First-principles data

| Compound | Space group | System | Functional | n(0) (IPA, with SOC) | Static-limit birefringence Δn(0) at the independent-particle level (SOC included) |
|---|---|---|---|---|---|
| BiInO3 | Pna21 | gap: HSE06, wavelength: 589, thickness: 500 | r²SCAN with spin-orbit coupling, by independent particles and with the shift to HSE06's gap, at long wavelengths | 2.31 | 0.081 |